Computed values

## C12H8O3S (space group P-1)
r²SCAN+rVV10 shifted to the HSE06 gap results
direct absorption onset at α = 1 μm⁻¹: 4.08 eV
computed optical absorption onset relative to Eg: 0.01 eV
direct absorption onset at α = 10 μm⁻¹: 4.16 eV
direct-transition absorption coefficient α(589 nm): 0.00 per μm
ideal solar conversion efficiency of a 0.5 micron thick PV cell without phonon-assisted absorption: 0.0 %

## AcRh(BO3)2 (space group R-3, #148)
r²SCAN shifted to the HSE06 gap results
direct absorption onset at α = 1 μm⁻¹: 4.03 eV
computed optical absorption onset relative to Eg: 0.24 eV
direct absorption onset at α = 10 μm⁻¹: 4.25 eV
direct-transition absorption coefficient α(589 nm): 0.00 per μm
ideal solar conversion efficiency of a 0.5 micron thick PV cell without phonon-assisted absorption: 0.0 %

## Na2LiI2Br (space group Cmc2_1, #36)
r²SCAN+rVV10 shifted to the HSE06 gap results
direct absorption onset at α = 1 μm⁻¹: 5.08 eV
computed optical absorption onset relative to Eg: 0.03 eV
direct absorption onset at α = 10 μm⁻¹: 5.91 eV
direct-transition absorption coefficient α(589 nm): 0.00 per μm
ideal solar conversion efficiency of a 0.5 micron thick PV cell without phonon-assisted absorption: 0.0 %

## BeHI (space group Cmc2_1, #36)
r²SCAN+rVV10 shifted to the HSE06 gap results
direct absorption onset at α = 1 μm⁻¹: 5.22 eV
computed optical absorption onset relative to Eg: 0.39 eV
direct absorption onset at α = 10 μm⁻¹: 5.71 eV
direct-transition absorption coefficient α(589 nm): 0.00 per μm
ideal solar conversion efficiency of a 0.5 micron thick PV cell without phonon-assisted absorption: 0.0 %

## CaTaNbO6 (space group P-31c, #163)
r²SCAN shifted to the HSE06 gap results
direct absorption onset at α = 1 μm⁻¹: 5.45 eV
computed optical absorption onset relative to Eg: 0.05 eV
direct absorption onset at α = 10 μm⁻¹: 5.58 eV
direct-transition absorption coefficient α(589 nm): 0.00 per μm
ideal solar conversion efficiency of a 0.5 micron thick PV cell without phonon-assisted absorption: 0.0 %

## LiTlPb2Cl6 (space group R3, #146)
r²SCAN+rVV10 shifted to the HSE06 gap results
direct absorption onset at α = 1 μm⁻¹: 4.13 eV
computed optical absorption onset relative to Eg: 0.02 eV
direct absorption onset at α = 10 μm⁻¹: 4.53 eV
direct-transition absorption coefficient α(589 nm): 0.00 per μm
ideal solar conversion efficiency of a 0.5 micron thick PV cell without phonon-assisted absorption: 0.0 %

## La2(HPO3)3·2H2O (space group P-1)
r²SCAN shifted to the HSE06 gap results
direct absorption onset at α = 1 μm⁻¹: 7.50 eV
computed optical absorption onset relative to Eg: 0.05 eV
direct absorption onset at α = 10 μm⁻¹: 7.79 eV
direct-transition absorption coefficient α(589 nm): 0.00 per μm
ideal solar conversion efficiency of a 0.5 micron thick PV cell without phonon-assisted absorption: 0.0 %

## BaZnMo2O8 (space group P-3m1)
r²SCAN shifted to the HSE06 gap results
direct absorption onset at α = 1 μm⁻¹: 5.77 eV
computed optical absorption onset relative to Eg: 0.04 eV
direct absorption onset at α = 10 μm⁻¹: 5.92 eV
direct-transition absorption coefficient α(589 nm): 0.00 per μm
ideal solar conversion efficiency of a 0.5 micron thick PV cell without phonon-assisted absorption: 0.0 %

## Li4AlOsO6 (space group C2, #5)
r²SCAN shifted to the HSE06 gap results
direct absorption onset at α = 1 μm⁻¹: 2.90 eV
computed optical absorption onset relative to Eg: 0.09 eV
direct absorption onset at α = 10 μm⁻¹: 3.09 eV
direct-transition absorption coefficient α(589 nm): 0.00 per μm
ideal solar conversion efficiency of a 0.5 micron thick PV cell without phonon-assisted absorption: 5.2 %

## Sr6N3H2I (space group P-3m1)
r²SCAN shifted to the HSE06 gap results
direct absorption onset at α = 1 μm⁻¹: 2.88 eV
computed optical absorption onset relative to Eg: 0.06 eV
direct absorption onset at α = 10 μm⁻¹: 3.21 eV
direct-transition absorption coefficient α(589 nm): 0.00 per μm
ideal solar conversion efficiency of a 0.5 micron thick PV cell without phonon-assisted absorption: 5.9 %

## AgZnPS4 (space group I-4)
r²SCAN shifted to the HSE06 gap results
direct absorption onset at α = 1 μm⁻¹: 3.76 eV
computed optical absorption onset relative to Eg: 0.20 eV
direct absorption onset at α = 10 μm⁻¹: 4.24 eV
direct-transition absorption coefficient α(589 nm): 0.00 per μm
ideal solar conversion efficiency of a 0.5 micron thick PV cell without phonon-assisted absorption: 0.4 %

## SrPb2CdCl8 (space group P2/m, #10)
r²SCAN+rVV10 shifted to the HSE06 gap results
direct absorption onset at α = 1 μm⁻¹: 4.44 eV
computed optical absorption onset relative to Eg: 0.21 eV
direct absorption onset at α = 10 μm⁻¹: 4.88 eV
direct-transition absorption coefficient α(589 nm): 0.00 per μm
ideal solar conversion efficiency of a 0.5 micron thick PV cell without phonon-assisted absorption: 0.0 %

## K2PtH4 (space group P4_2/mnm, #136)
r²SCAN shifted to the HSE06 gap results
direct absorption onset at α = 1 μm⁻¹: 4.48 eV
computed optical absorption onset relative to Eg: 0.04 eV
direct absorption onset at α = 10 μm⁻¹: 4.58 eV
direct-transition absorption coefficient α(589 nm): 0.00 per μm
ideal solar conversion efficiency of a 0.5 micron thick PV cell without phonon-assisted absorption: 0.0 %

## Ruddlesden-Popper Rb2CdCl4
r²SCAN+rVV10 shifted to the HSE06 gap results
direct absorption onset at α = 1 μm⁻¹: 5.12 eV
computed optical absorption onset relative to Eg: 0.54 eV
direct absorption onset at α = 10 μm⁻¹: 5.68 eV
direct-transition absorption coefficient α(589 nm): 0.00 per μm
ideal solar conversion efficiency of a 0.5 micron thick PV cell without phonon-assisted absorption: 0.0 %

## CsNiScBr6 (space group P312, #149)
r²SCAN+U+rVV10 shifted to the HSE06 gap results
direct absorption onset at α = 1 μm⁻¹: 4.01 eV
computed optical absorption onset relative to Eg: 0.24 eV
direct absorption onset at α = 10 μm⁻¹: 4.06 eV
direct-transition absorption coefficient α(589 nm): 0.00 per μm
ideal solar conversion efficiency of a 0.5 micron thick PV cell without phonon-assisted absorption: 0.0 %

## Pb2Cd(BO3)2 (space group C2/m, #12)
r²SCAN shifted to the HSE06 gap results
direct absorption onset at α = 1 μm⁻¹: 4.21 eV
computed optical absorption onset relative to Eg: 0.62 eV
direct absorption onset at α = 10 μm⁻¹: 4.65 eV
direct-transition absorption coefficient α(589 nm): 0.00 per μm
ideal solar conversion efficiency of a 0.5 micron thick PV cell without phonon-assisted absorption: 0.0 %

## johachidolite (CaAlB3O7)
r²SCAN shifted to the HSE06 gap results
direct absorption onset at α = 1 μm⁻¹: 7.50 eV
computed optical absorption onset relative to Eg: 0.25 eV
direct absorption onset at α = 10 μm⁻¹: 9.41 eV
direct-transition absorption coefficient α(589 nm): 0.00 per μm
ideal solar conversion efficiency of a 0.5 micron thick PV cell without phonon-assisted absorption: 0.0 %

## SrCaCuO2Br2 (space group I4mm, #107)
r²SCAN+rVV10 shifted to the HSE06 gap results
direct absorption onset at α = 1 μm⁻¹: 3.43 eV
computed optical absorption onset relative to Eg: 0.57 eV
direct absorption onset at α = 10 μm⁻¹: 3.54 eV
direct-transition absorption coefficient α(589 nm): 0.00 per μm
ideal solar conversion efficiency of a 0.5 micron thick PV cell without phonon-assisted absorption: 1.3 %

## Na2BeSnCl6 (space group R3)
r²SCAN+rVV10 shifted to the HSE06 gap results
direct absorption onset at α = 1 μm⁻¹: 4.96 eV
computed optical absorption onset relative to Eg: 0.05 eV
direct absorption onset at α = 10 μm⁻¹: 5.00 eV
direct-transition absorption coefficient α(589 nm): 0.00 per μm
ideal solar conversion efficiency of a 0.5 micron thick PV cell without phonon-assisted absorption: 0.0 %

## PbGa2Br8 (space group C2/m, #12)
r²SCAN+rVV10 shifted to the HSE06 gap results
direct absorption onset at α = 1 μm⁻¹: 4.39 eV
computed optical absorption onset relative to Eg: 0.25 eV
direct absorption onset at α = 10 μm⁻¹: 4.68 eV
direct-transition absorption coefficient α(589 nm): 0.00 per μm
ideal solar conversion efficiency of a 0.5 micron thick PV cell without phonon-assisted absorption: 0.0 %

## SrMo2O4(PO4)2 (space group P21/c)
r²SCAN shifted to the HSE06 gap results
direct absorption onset at α = 1 μm⁻¹: 4.29 eV
computed optical absorption onset relative to Eg: 0.10 eV
direct absorption onset at α = 10 μm⁻¹: 4.77 eV
direct-transition absorption coefficient α(589 nm): 0.00 per μm
ideal solar conversion efficiency of a 0.5 micron thick PV cell without phonon-assisted absorption: 0.0 %

## C6H14Cl2CuN6O4 (space group P21/c)
r²SCAN+rVV10 shifted to the HSE06 gap results
direct absorption onset at α = 1 μm⁻¹: 4.13 eV
computed optical absorption onset relative to Eg: 0.61 eV
direct absorption onset at α = 10 μm⁻¹: 4.89 eV
direct-transition absorption coefficient α(589 nm): 0.00 per μm
ideal solar conversion efficiency of a 0.5 micron thick PV cell without phonon-assisted absorption: 0.0 %

## C17H17ClO4 (space group P-1, #2)
r²SCAN+rVV10 shifted to the HSE06 gap results
direct absorption onset at α = 1 μm⁻¹: 3.29 eV
computed optical absorption onset relative to Eg: 0.00 eV
direct absorption onset at α = 10 μm⁻¹: 3.52 eV
direct-transition absorption coefficient α(589 nm): 0.00 per μm
ideal solar conversion efficiency of a 0.5 micron thick PV cell without phonon-assisted absorption: 2.2 %

## double perovskite Sr2ZnMoO6 (space group I4/m, #87)
r²SCAN shifted to the HSE06 gap results
direct absorption onset at α = 1 μm⁻¹: 3.79 eV
computed optical absorption onset relative to Eg: 0.14 eV
direct absorption onset at α = 10 μm⁻¹: 3.90 eV
direct-transition absorption coefficient α(589 nm): 0.00 per μm
ideal solar conversion efficiency of a 0.5 micron thick PV cell without phonon-assisted absorption: 0.3 %